First-principles data

crystal; space group; functional; lowest optical phonon at the zone centre (negative if imaginary) [cm⁻¹]
cubic TiV₂Ru; F4̄3m, no. 216; r2SCAN meta-GGA; 218.8
Hg4SSe2Te; C2/m; DFT (PBEsol); -45.38